Simulation summary

ZnGa4As4S [R3m, No. 160] / hybrid DFT (HSE06) / lattice constant a 3.992 Å / lattice constant c 48.78 Å / density 5.003 g/cm³ / mean distance to the nearest neighbour 2.416 Å / shortest distance between two atoms 2.322 Å
CuInSi2O6 [R3, No. 146] / hybrid DFT (HSE06) / calculated gap between filled and empty levels 2.113 eV